Simulation summary

V2AgO6 (P-1) | PBEsol | a-axis lattice constant 3.611 Å | lattice constant b 5.137 Å | lattice parameter c 6.916 Å | calculated density 4.213 g/cm^3 | average nearest-neighbour interatomic distance 1.754 Å | shortest interatomic distance d_min 1.656 Å
TiPdIn, (10-10) film, thickness ~8 Å, Mg replacing the outermost In atoms | optB88-vdW | electronic density of states near the Fermi level (within about 0.2 eV) 0.953 states/eV per atom
Ca₃AuIn₃Ge₂ (No. 157), neutral Au-on-In antisite, 27-atom simulation cell, with respect to the elemental phases | SevenNet-l3i5 (machine-learned potential) | formation energy E_f -0.53 eV
Zn₃SeTe₂ (No. 9) | r²SCAN | harmonic average of the effective mass of holes over crystal directions 0.246 m0
Mg₄PtSi₂ (No. 166), (112̄0) slab, 8.8 Å thick | r²SCAN | vacuum work function 3.92 eV
NiAu₃ (No. 12), Zn atom occupying a Ni lattice site, substituted fraction x = 1/8 | optB88-vdW | electronic density of states near the Fermi level (within about 0.4 eV) 0.640 states/eV per atom
MgNi₅P₂ (No. 71) | PBEsol | lowest ω_opt(Γ) (< 0 if imaginary) 106.9 1/cm
cadmium germanium phosphide chalcopyrite, Co atom occupying a Cd lattice site, substituted fraction x = 1/10 | HSE06 | calculated largest eigenvalue gap in the neighborhood of the Fermi level 1.691 eV | calculated highest occupied to lowest unoccupied eigenvalue gap 1.691 eV | net spin magnetisation per cell 3 μ_B | max. atomic spin moment m_s 2.497 μ_B [measured: undoped CdGeP2 (chalcopyrite, I-42d): band gap 1.8 eV (298 K)]
millerite (NiS) (R3m) | PET-OMat-S (machine-learned potential) | E_f -0.35 eV per atom [measured: formation enthalpy -82 kJ/mol (millerite, 298.15 K)]
ZrPd₅As (No. 123), neutral As-on-Pd antisite (11-fold site), 28-atom simulation cell, with respect to the elemental phases | PET-OMAD-S (machine-learned potential) | formation energy E_f 1.49 eV
HgMgTe2 (R3m), (11-20) surface, 4.6 Å film | PBEsol | E_vac − E_VBM 5.46 eV
Ti₂Ni₃Cu₃ (No. 155), (101̄0) slab, 3.9 Å thick | MACE-MPA-0 (machine-learned potential) | surface energy σ 1.73 J/m2